crystal	space group	theory	result	expt.
Co2VO5	C2/m	r2SCAN+U	density 3.98 g/cm3	-
CeOs2	P63/mmc	DFT (r2SCAN)	density 15.82 g/cm3; energy above the lowest-energy combination of other phases 7 meV atom⁻¹; E_coh 6.97 eV atom⁻¹; total density of states (TDOS) at EF 0.99 per eV per atom	-
W2Mo2Mn	P4/nmm	DFT (r2SCAN)	density 13.40 g/cm3; energy above the lowest-energy combination of other phases 114 meV atom⁻¹; E_coh 5.98 eV atom⁻¹; total density of states (TDOS) at EF 0.65 per eV per atom	-
RuTeS	P-3m1	r2SCAN+rVV10	density 6.74 g/cm3; energy above the lowest-energy combination of other phases 330 meV atom⁻¹; E_coh 4.34 eV atom⁻¹; total density of states (TDOS) at EF 0.37 per eV per atom	-
CuCoIn2Se5	P1	r2SCAN+rVV10	density 5.97 g/cm3; energy above the lowest-energy combination of other phases 38 meV atom⁻¹; E_coh 3.59 eV atom⁻¹; total density of states (TDOS) at EF 0.13 per eV per atom	-
BaGe2NbN5	P21	DFT (r2SCAN)	density 5.25 g/cm3; energy above the lowest-energy combination of other phases 30 meV atom⁻¹; E_coh 5.14 eV atom⁻¹	-
dilithium oxide	P-6	DFT (r2SCAN)	density 2.14 g/cm3; energy above the lowest-energy combination of other phases 124 meV atom⁻¹; E_coh 3.86 eV atom⁻¹	Li2O (Fm-3m): density = 2.013 g/cm³ (given as specific gravity), cohesive energy = 4.01 eV per atom (heats of formation)
Ge5C2F2	P-1	r2SCAN+rVV10	density 4.45 g/cm3; energy above the lowest-energy combination of other phases 74 meV atom⁻¹; E_coh 4.83 eV atom⁻¹; total density of states (TDOS) at EF 0.01 per eV per atom	-
NiPd3Se	P21	DFT (r2SCAN)	density 10.22 g/cm3; energy above the lowest-energy combination of other phases 87 meV atom⁻¹; E_coh 3.98 eV atom⁻¹; total density of states (TDOS) at EF 0.55 per eV per atom	-
CoGa2VTe6	R-3m	r2SCAN+rVV10	density 6.21 g/cm3; E_coh 3.43 eV atom⁻¹; total density of states (TDOS) at EF 0.385 per eV per atom	-
LuOsPd	Imma	DFT (r2SCAN)	density 14.79 g/cm3; energy above the lowest-energy combination of other phases 185 meV atom⁻¹; E_coh 6.01 eV atom⁻¹; total density of states (TDOS) at EF 0.59 per eV per atom	-
Mg3MnNi4	Im-3m	DFT (r2SCAN)	density 5.67 g/cm3; E_coh 3.51 eV atom⁻¹; total density of states (TDOS) at EF 0.226 per eV per atom	-